Within r2SCAN+D3(BJ), vanadium disulfide (R-3m, No. 166) is found to have a computed band gap E_g of 0.00 eV. TaRhGe (F-43m, No. 216) was studied in GW (G0W0@HSE06), where its computed band gap E_g equals 1.45 eV. Within HSE06, AgLi2LaP2 (P-3m1) (+3% uniaxial strain along [0001]) (remark: doubtful: the k-points may have missed a band edge, or a crossing of bands) is found to have a computed band gap E_g of 0.80 eV. Within M05-2X, TaGaSeCl4 (C2, No. 5) (ε_[100] = -2%, uniaxial) is found to have a computed band gap E_g of 4.76 eV.